DFT results

r²SCAN gives Ni<sub>2</sub>Au<sub>3</sub>Al<sub>3</sub> (P4mm) an E<sub>form</sub> of -0.3 eV per atom. optB88-vdW predicts that NbW<sub>3</sub>Te<sub>8</sub> (Pmm2) has an E<sub>form</sub> of -0.1 eV per atom. PET-OMat-S (machine-learned potential) predicts that LiBaP (P-62m) has an E<sub>form</sub> of -0.9 eV per atom. When MoC (phase not stated) is measured, the formation enthalpy is -28.5 kJ/mol, or -0.148 eV/atom (298.15 K). GGA-PBEsol gives gamma'-MoC (P63/mmc) (remark: doubtful: it includes the strain energy of another functional's geometry) an E<sub>form</sub> of -0.1 eV per atom. MACE-MPA-0 (machine-learned potential) predicts that Y<sub>2</sub>Ni<sub>3</sub>AsCl (R3m) has an E<sub>form</sub> of -0.6 eV per atom. r²SCAN predicts that Sn<sub>4</sub>C<sub>3</sub>Ge (P3m1) (remark: doubtful: it includes the strain energy of another functional's geometry) has an E<sub>form</sub> of 0.7 eV per atom. r²SCAN predicts that Sc<sub>5</sub>GaN<sub>6</sub> (C2/m) (remark: doubtful: it includes the strain energy of another functional's geometry) has an E<sub>form</sub> of -1.8 eV per atom. GGA-PBE predicts that GaAlAsSb (R3m) has an E<sub>form</sub> of -0.3 eV per atom. rSCAN predicts that BiIn<sub>3</sub>O<sub>6</sub> (R3) (remark: doubtful: it includes the strain energy of another functional's geometry) has an E<sub>form</sub> of -1.7 eV per atom. rev-vdW-DF2 predicts that TaWS<sub>2</sub>Se<sub>2</sub> (P3m1) has an E<sub>form</sub> of -0.9 eV per atom. GGA-PBEsol gives ordered Ge<sub>0.75</sub>Sn<sub>0.25</sub> (P-6m2) an E<sub>form</sub> of 0.1 eV per atom. AM05 gives Ba<sub>2</sub>CaTi<sub>3</sub>O<sub>9</sub> (Cmmm) (remark: doubtful: it includes the strain energy of another functional's geometry) an E<sub>form</sub> of -3.3 eV per atom. PBE+D3(BJ) gives VWSe2Te2 (P3m1) an E<sub>form</sub> of -0.4 eV per atom. Experimentally, Na2MoO4 (Fd-3m) has a formation enthalpy of -2.1737 eV/atom (298 K). r²SCAN predicts that spinel Na<sub>2</sub>MoO<sub>4</sub> (remark: doubtful: it includes the strain energy of another functional's geometry) has an E<sub>form</sub> of -2.3 eV per atom. GGA-PBE gives CuIn<sub>4</sub> (I4/mmm) an E<sub>form</sub> of 0.1 eV per atom. LDA predicts that ordered Hf<sub>0.125</sub>Ti<sub>0.875</sub>Si (Pmmm) has an E<sub>form</sub> of -0.6 eV per atom.